DFT results

* Cs2MoO2S2 (#15), ε_biax = -3.6% in the (001) plane: B1WC theoretical bandgap energy 3.22 eV